Computed values

compound & space group & system & theory & computed E$_{gap}$ [eV] & experiment \\
\hline
Ge$_3$O$_4$ & No. 55 & - & HSE06 & 2.3 & - \\
LaRhP & I41md & -2.4% uniaxial strain along [110], other dimensions held & r²SCAN+rVV10 & 0.0 & unstrained LaRhP (I41md): band gap = 0 eV (a metal, no gap) \\